Formula & Symmetry & Method & Bulk modulus [GPa] \\
\hline
Cd$_2$AsI & I$\bar{4}$2d, No. 122 & r2SCAN+rVV10 & 35 \\
La$_5$Zn$_2$O$_2$ & Ima2, No. 46 & r2SCAN+rVV10 & 59 \\
CeMgSbN & P4/nmm & r²SCAN & 62 \\
YIn2Ga3O9 & P63cm & r²SCAN & 184 \\